formula; symmetry; functional; result
SrZn2In3; C2/m; r²SCAN; "orbital-resolved DOS at EF for Sr 4d (eV⁻¹ per Sr atom) 0.42; orbital-resolved DOS at EF for Zn 3d (eV⁻¹ per Zn atom) 0.009; orbital-resolved DOS at EF for In 5s (eV⁻¹ per In atom) 0.060; orbital-resolved DOS at EF for In 5p (eV⁻¹ per In atom) 0.37"
Pd2PtZn2; Cmmm; r²SCAN; "orbital-resolved DOS at EF for Pd 4d (eV⁻¹ per Pd atom) 0.21; orbital-resolved DOS at EF for Pt 5d (eV⁻¹ per Pt atom) 0.13; orbital-resolved DOS at EF for Zn 3d (eV⁻¹ per Zn atom) 0.008"
La2IrSn2; C2/m; r²SCAN; "orbital-resolved DOS at EF for La 5d (eV⁻¹ per La atom) 0.77; orbital-resolved DOS at EF for La 4f (eV⁻¹ per La atom) 0.077; orbital-resolved DOS at EF for Ir 5d (eV⁻¹ per Ir atom) 0.54; orbital-resolved DOS at EF for Sn 5s (eV⁻¹ per Sn atom) 0.027; orbital-resolved DOS at EF for Sn 5p (eV⁻¹ per Sn atom) 0.45"
Sr3Ag2Sn3; Cmcm; r²SCAN; "orbital-resolved DOS at EF for Sr 4d (eV⁻¹ per Sr atom) 0.36; orbital-resolved DOS at EF for Ag 4d (eV⁻¹ per Ag atom) 0.072; orbital-resolved DOS at EF for Sn 5s (eV⁻¹ per Sn atom) 0.018; orbital-resolved DOS at EF for Sn 5p (eV⁻¹ per Sn atom) 0.67"
Mn2FeAs2; Ibam; r²SCAN; "orbital-resolved DOS at EF for Mn 3d (eV⁻¹ per Mn atom) 0.092; orbital-resolved DOS at EF for Fe 3d (eV⁻¹ per Fe atom) 0.51; orbital-resolved DOS at EF for As 4s (eV⁻¹ per As atom) 0.009; orbital-resolved DOS at EF for As 4p (eV⁻¹ per As atom) 0.12"
Ti4CrSi3; I4/mcm; r²SCAN; "orbital-resolved DOS at EF for Ti 3d (eV⁻¹ per Ti atom) 0.76; orbital-resolved DOS at EF for Cr 3d (eV⁻¹ per Cr atom) 0.60; orbital-resolved DOS at EF for Si 3p (eV⁻¹ per Si atom) 0.075"
YRu2IrC; P4/mmm; r²SCAN; "orbital-resolved DOS at EF for Y 4d (eV⁻¹ per Y atom) 0.047; orbital-resolved DOS at EF for Ru 4d (eV⁻¹ per Ru atom) 0.57; orbital-resolved DOS at EF for Ir 5d (eV⁻¹ per Ir atom) 0.32; orbital-resolved DOS at EF for C 2p (eV⁻¹ per C atom) 0.021"
TiCuGa; Immm; r²SCAN; "orbital-resolved DOS at EF for Ti 3d (eV⁻¹ per Ti atom) 1.17; orbital-resolved DOS at EF for Cu 3d (eV⁻¹ per Cu atom) 0.15; orbital-resolved DOS at EF for Ga 4s (eV⁻¹ per Ga atom) 0.012; orbital-resolved DOS at EF for Ga 4p (eV⁻¹ per Ga atom) 0.22"